Q: What does EAM (force field) give for intermetallic FePd$_8$ (I4/mmm, #139)?
A: The shear modulus (Hill average) is 53.98 GPa, the Young's modulus (Hill average) is 148.4 GPa, the elastic constant C11 is 285.8 GPa, the elastic constant C12 is 129.7 GPa, the elastic constant C13 is 177.2 GPa and the elastic constant C33 is 240.5 GPa.

Task: estimate the MACE-MPA-0 (machine-learned potential) result for Ti2MnPt2CuSn2 (P-4m2).
Answer: shear modulus (Hill average) 39.30 GPa, Young's modulus (Hill average) 107.2 GPa, elastic constant C11 190.6 GPa, elastic constant C12 88.12 GPa, elastic constant C13 114.7 GPa and elastic constant C33 160.7 GPa

Task: estimate the SevenNet-0 (machine-learned potential) result for intermetallic Fe$_3$CoPt$_2$ (C2/m, #12).
Answer: shear modulus (Hill average) 45.47 GPa, Young's modulus (Hill average) 119.9 GPa, Poisson's ratio (Hill average) 0.319, longitudinal speed of sound in a polycrystal 3.595 km/s, transverse speed of sound in a polycrystal 1.855 km/s and elastic Debye temperature 263.6 K

Q: What does MACE-MPA-0 (machine-learned potential) give for intermetallic Mg$_4$IrNiIn$_2$ (P$\bar{6}$m2, #187) (on the lattice of Mg4IrPtIn2)?
A: The shear modulus (Hill average) is 24.89 GPa, the Young's modulus (Hill average) is 65.57 GPa, the elastic constant C11 is 102.5 GPa, the elastic constant C12 is 69.73 GPa, the elastic constant C13 is 21.25 GPa and the elastic constant C33 is 113.3 GPa.

Task: estimate the MACE-MPA-0 (machine-learned potential) result for Zn$_2$Ag$_4$SiGeSe$_4$Te$_4$ (C2, #5).
Answer: shear modulus (Hill average) 12.45 GPa, Young's modulus (Hill average) 33.84 GPa, Poisson's ratio (Hill average) 0.360, longitudinal speed of sound in a polycrystal 3.220 km/s, transverse speed of sound in a polycrystal 1.508 km/s and elastic Debye temperature 166.0 K

Q: What does PET-OMat-S (machine-learned potential) give for the barium osmium oxide Ba$_2$Os$_2$O$_7$ (Fd$\bar{3}$m, #227)?
A: The shear modulus (Hill average) is 70.24 GPa, the Young's modulus (Hill average) is 183.9 GPa, the elastic constant C11 is 226.7 GPa, the elastic constant C12 is 127.2 GPa, the elastic constant C44 is 88.52 GPa and the Poisson's ratio (Hill average) is 0.309.

Q: What does PET-MAD-S 1.6 (machine-learned potential) give for Al4NP2As (Pmm2)?
A: The shear modulus (Hill average) is 58.40 GPa, the Young's modulus (Hill average) is 145.4 GPa, the Poisson's ratio (Hill average) is 0.244, the Vickers hardness (empirical estimate) is 8.819 GPa, the longitudinal speed of sound in a polycrystal is 7.599 km/s and the transverse speed of sound in a polycrystal is 4.419 km/s.

Task: estimate the PET-OMat-S (machine-learned potential) result for AgCo3Al4 (P4/mmm).
Answer: shear modulus (Hill average) 72.49 GPa, Young's modulus (Hill average) 185.1 GPa, elastic constant C11 237.4 GPa, elastic constant C12 93.36 GPa, elastic constant C13 104.8 GPa and elastic constant C33 172.7 GPa